First-principles data

formula	symmetry	experiment	theory	Eu spin moment [Bohr magnetons]
EuCdGeSe4	Ama2	-	PBE	6.80
europium diselenide	I4/mcm	-	vdW-DF-cx	6.67
rocksalt europium telluride	-	ordered moment = 6.94 μB (NaCl type, for Eu, extrapolated to 0 K)	LAK	6.93
EuIrGe3	I4mm	-	r²SCAN+D4	6.75
europium(III) fluoride	Pnma	-	HSEsol	5.88
BaEu2ZnO5	Pnma	-	HSE06	5.90